Computed values

According to r2SCAN ΔSCF on r2SCAN+rVV10 geometries, a surface Ga atom (bonded to 3 N, and to C of the adsorbate; 0.1 Å below the adsorbate-free surface's top heavy atom) beside intact adsorbed hexafluoroacetylacetone (enol) on bare GaN(10-10) surface (coverage 1.01 per nm²) (remark: its lab check passed, but had no case like this; at best metastable, as a reacted form is lower) has a core-level Ga 2p3/2 binding-energy shift (relative to the substrate's own line) of 0.69 eV, an initial-state part of the Ga 2p3/2 shift (relative to the substrate's own line) of 0.71 eV and a final-state (screening) part of the Ga 2p3/2 shift (relative to the substrate's own line) of -0.02 eV.
According to HSE06 ΔSCF on r2SCAN+rVV10 geometries, a surface Ga atom (bonded to 3 O, and to O of the adsorbate; 0.2 Å below the adsorbate-free surface's top heavy atom) beside intact adsorbed hexafluoroacetylacetone (enol) on β-Ga2O3 (010) surface without adsorbates (coverage 0.73 per nm²) (remark: its lab check passed, but had no case like this; the surface is metastable, as it has a lower form; at best metastable, as a reacted form is lower; a bond of the surface opens) has a core-level Ga 2p3/2 binding-energy shift (relative to the substrate's own line) of 0.06 eV.